Within MACE-MPA-0 (machine-learned potential), MgLaPd2Ga [I-4m2] is found to have an elastic stiffness constant C$_{44}$ of 22.94 GPa, a VRH Poisson's ratio of 0.384, a longitudinal wave velocity of the polycrystalline aggregate of 3.567 km s⁻¹, a transverse sound velocity v$_t$ of the polycrystalline aggregate of 1.547 km s⁻¹ and a Θ$_D$ (elastic) of 189.1 K.

Within PBEsol, CuIn2AsTe2 [I-4m2] is found to have an elastic stiffness constant C$_{44}$ of 30.24 GPa, a VRH Poisson's ratio of 0.314, a longitudinal wave velocity of the polycrystalline aggregate of 3.724 km s⁻¹, a transverse sound velocity v$_t$ of the polycrystalline aggregate of 1.940 km s⁻¹ and a Θ$_D$ (elastic) of 210.1 K.